Simulation summary

## tetragonal MnPdZn2 (No. 139)
r2SCAN with spin–orbit coupling results
orbital moment of Mn for a-axis magnetisation: 0.011 μB
orbital moment μL of Mn for spins parallel to the c axis: 0.011 μB

## tetragonal La2Pd3PtSn4 (No. 115)
DFT (r2SCAN) results
Vzz(Pt): -1.90 ×10²¹ V/m²
quadrupole asymmetry parameter for platinum: 0.00

## amorphous ZnSnO3, interstitial Co
hybrid DFT (HSE06) results
remark: this method missed its lab check; a learned potential made the glass; often inside a band
standard deviation of the vertical +2 → +3 trap level above the valence band edge, taken over sites: 0.21 eV

## rhombohedral Y2TiAl3 (No. 166)
r2SCAN with spin–orbit coupling results
magnetocrystalline anisotropy coefficient: -0.0091 MJ/m³
E_MCA: -0.0071 meV per magnetic atom

## triclinic KMnH2Cl8 (No. 2)
r2SCAN+U+rVV10 results
in-plane me*: 3.4 m₀
me* (DOS): 3.9 m₀
conduction band effective density of states Nc at 300 K: 1.9e+20 cm⁻³
spacing of the two lowest conduction bands in the spin channel of the CBM: 0.69 eV
energy separation to the opposite-spin conduction band minimum: 2.44 eV
valence-band hole effective mass: 5.9 m₀

## a-As11Te89
r2SCAN with HSE06's shift results
calculated Tauc gap: 0.637 eV

## Fe2Ni2Pd2Pt (C2/m)
r2SCAN with spin–orbit coupling results
orbital magnetic moment of iron with spins along the b axis: 0.065 μB
orbital magnetic moment of palladium with spins along the b axis: 0.024 μB
orbital magnetic moment of platinum with spins along the b axis: 0.102 μB
orbital moment μL of Fe for spins parallel to [1 0 −0.80]: 0.063 μB
orbital moment μL of Ni for spins parallel to [1 0 −0.80]: 0.055 μB

## orthorhombic LaCuMg2S4 (No. 63)
HSE06 with spin–orbit coupling results
undoped electrical conductivity over relaxation time along the a axis at 900 K: 1.9e-05 ×10¹⁸ per Ω m s
σb/τ (undoped, 900 K): 1.7e-05 ×10¹⁸ per Ω m s
undoped electrical conductivity over relaxation time along the c axis at 900 K: 1.3e-05 ×10¹⁸ per Ω m s

## BaCaAu4 (P6/mmm)
DFT (r2SCAN) results
Vzz(Au): 23.1 ×10²¹ V/m²
quadrupole asymmetry parameter for gold: 0.00
Au quadrupolar coupling magnitude: 306 MHz
frequency of the uppermost Au NQR line: 153 MHz

## orthorhombic MnGa2SbO8 (No. 65)
hybrid DFT (HSE06) results
calculated band gap: 0.7 eV

## Ba2TaO4 (C2/m)
r2SCAN+rVV10 results
free-carrier plasma frequency: 2.19 eV
Fermi velocity vF (rms): 6.04 ×10⁵ m/s
product of electrical resistivity ρ and carrier mean free path λ: 63.3 ×10⁻¹⁶ Ω m²
minimum unscreened plasma frequency: 0.21 eV
maximum plasma energy ħω_p: 3.10 eV
ρ0λ along the best axis: 29.6 ×10⁻¹⁶ Ω m²

## rhombohedral BiInSe3 (No. 160), tin atom occupying a bismuth lattice site (Sn_Bi)
hybrid DFT (HSE06) results
(+1/-1) charge transition level above the VBM: 0.58 eV
(+1/-1) charge transition level below the CBM: 0.64 eV